Simulation summary

We ran MACE-MPA-0 (machine-learned potential) on the (110) surface of LiTiO2 (P4/mmm, tetragonal) (film thickness 6.3 Å) and found that its surface formation energy is 0.53 J m⁻².
We ran revTPSS on the (11-20) surface of Al4P2AsSb (R3m) (4.1 Å film) (remark: doubtful: it includes the strain energy of another functional's geometry) and found that its surface formation energy is 0.57 J m⁻².